{"formula": "tetragonal Mg4CdO5", "sg": "I4/m", "xc": "r²SCAN", "enthalpy of formation [eV/atom]": -2.56}
{"formula": "triclinic Ag4SnGe3P4H12I8Br4", "sg": "P1", "xc": "HSE06 with spin-orbit coupling where it matters, at 300 K", "m*_DOS,h (HSE06) [m_e]": 0.78}
{"formula": "monoclinic Ca8As2S5", "sg": "P21/c", "xc": "r²SCAN", "enthalpy of formation [eV/atom]": -2.07}
{"formula": "orthorhombic NiAl2O4", "sg": "Imma", "xc": "r²SCAN+U", "modulus of rigidity (G) [GPa]": 119, "modulus of elasticity [GPa]": 304}
{"formula": "orthorhombic Zr5Pd6Sn9", "sg": "Pnna", "case": "(001) slab", "xc": "r²SCAN", "specific surface energy [J m-2]": 0.49}
{"formula": "Cs6K3Al3H4F14", "sg": "Immm", "xc": "r²SCAN", "atomic volume [Å^3/atom]": 17.4}
{"formula": "rhombohedral HfZn", "sg": "R-3m", "xc": "r²SCAN", "atomic volume [Å^3/atom]": 17.6}
{"formula": "LiHf2S4", "sg": "Fd-3m", "xc": "r²SCAN+rVV10", "magnetic moment [μB/atom]": 0.00}
{"formula": "trigonal Ni2Th7O12", "sg": "P-3m1", "xc": "r²SCAN", "modulus of rigidity (G) [GPa]": 66, "modulus of elasticity [GPa]": 177}
{"formula": "tetragonal TlCl", "sg": "I41/amd", "measured": "TlCl (cubic, Pm-3m): band gap = 3.2 eV", "xc": "HSE06", "computed E_gap [eV]": 3.00}
{"formula": "ThPd3Au4", "sg": "P4mm", "case": "(113) surface", "xc": "r²SCAN", "specific surface energy [J m-2]": 1.10}
{"formula": "orthorhombic Zn2GaTaN4", "sg": "Pmn21", "xc": "r²SCAN", "computed minimum vertical gap between the valence and conduction bands [eV]": 3.11}
{"formula": "cubic Cd2Rh2O7", "sg": "Fd-3m", "xc": "r²SCAN", "maximum local magnetic moment [μB]": 0.71, "saturation magnetisation μ_0M_s [T]": 0.32, "absolute spin polarisation at the Fermi level [%]": 41, "energy of the lowest non-ferromagnetic order relative to the ferromagnetic state [meV per magnetic atom]": 12}
{"formula": "monoclinic Sr2HfTiO6", "sg": "P21/c", "xc": "the study of doping limits (r²SCAN, against HSE06's band edges)", "p-type doping limit relative to the valence band maximum [eV]": 1.08, "n-type doping limit (E_CBM − E_F) [eV]": -0.56}
{"formula": "tetragonal Zn2AuAlTe4", "sg": "I-42m", "case": "H in an interstitial position", "xc": "the study of a defect (r²SCAN, against HSE06's band edges)", "mid-gap defect formation energy in the most favourable chemical-potential limit [eV]": 1.91}
{"formula": "Ni20Sn3B6", "sg": "Fm-3m", "case": "(100) surface, no spin", "xc": "r²SCAN", "specific surface energy [J m-2]": 2.17}
{"formula": "cubic Ta3Al", "sg": "Pm-3n", "xc": "PBEsol", "magnetic moment [μB/atom]": 0.00}
{"formula": "orthorhombic BiNbO4", "sg": "Cmc21", "xc": "r²SCAN", "enthalpy of formation [eV/atom]": -2.28}
{"formula": "monoclinic CsIn2Te4", "sg": "C2/m", "xc": "a learned potential, on slabs that it relaxed and DFT didn't", "mean surface energy γ of the equilibrium morphology (slabs relaxed by ML force field, not by DFT) [J m-2]": 0.22, "surface area share of the dominant form in the equilibrium morphology (slabs relaxed by ML potential, not DFT) [%]": 36, "Wulff shape flatness (MLIP-relaxed slabs, no DFT relaxation)": 1.85, "elongation of the equilibrium crystal shape from slabs relaxed with a machine-learned potential rather than DFT": 1.07, "Wulff shape sphericity (MLIP-relaxed slabs, no DFT relaxation)": 0.86}
{"formula": "monoclinic Be10Se11", "sg": "C2/m", "xc": "r²SCAN+rVV10, with faces that a learned potential relaxed and DFT didn't", "energy of formation of a 5 nm nanocrystal based on surface slabs optimised with an ML potential instead of DFT [eV/atom]": -0.766}
{"formula": "tetragonal Ti4O5", "sg": "I4/m", "xc": "r²SCAN+U", "enthalpy of formation [eV/atom]": -2.90}
{"formula": "rhombohedral K3Pd8Hg", "sg": "R3m", "case": "(11-20) slab", "xc": "r²SCAN", "work function φ [eV]": 3.42}
{"formula": "rhombohedral Ti3VO6", "sg": "R-3", "case": "double counting: following, kelvin: 1000, wavelength: 633", "xc": "r²SCAN+DMFT at 1000 K with no U on the anions", "PM-phase bandgap E_g in the DMFT calculation of optical spectra [eV]": 0.0, "reflectivity at 633 nm (DMFT) [%]": 29, "optical absorption coefficient α at λ = 633 nm (DMFT) [per μm]": 28.4, "∫σ_DMFT(ω)dω/∫σ_band(ω)dω for ħω below 0.5 eV [%]": 70, "solar absorptance α_s of the smooth metallic surface (DMFT) [%]": 66, "visible light transmittance of a 10 nm metal film (DMFT) [%]": 74}
{"formula": "monoclinic RbKTiO2(O2)", "sg": "Cc", "xc": "HSE06", "atomic volume [Å^3/atom]": 15.7}
{"formula": "monoclinic CuTaO3", "sg": "P21/c", "case": "(10-1) slab", "xc": "r²SCAN+U+rVV10", "specific surface energy [J m-2]": 1.14}
{"formula": "monoclinic Li4Sr4Sb3As", "sg": "Pm", "case": "(102) slab", "xc": "r²SCAN+rVV10", "remark": "may be polar", "specific surface energy [J m-2]": 0.82}
{"formula": "tetragonal Ca2ZnN2", "sg": "I4/mmm", "case": "(001) slab", "xc": "r²SCAN", "remark": "on (001), N next to Ca, H to N", "r2SCAN energy of NH3 fragments coadsorbed on neighboring sites [eV]": -0.91}
{"formula": "monoclinic FeNiP6", "sg": "C2/m", "xc": "HSE06", "computed E_gap [eV]": 0.00}
{"formula": "rhombohedral Sc2TiC2Bi2", "sg": "R-3m", "xc": "r²SCAN+D4", "enthalpy of formation [eV/atom]": -0.66}
{"formula": "tetragonal RbLiO", "sg": "P4/nmm", "xc": "HSE06", "computed E_gap [eV]": 3.60}
{"formula": "cubic Na2HgTe", "sg": "Fm-3m", "xc": "HSE06", "computed E_gap [eV]": 1.11}
{"formula": "monoclinic BiAlHf2Ti4O16", "sg": "P2/c", "xc": "r²SCAN+rVV10", "atomic volume [Å^3/atom]": 10.5}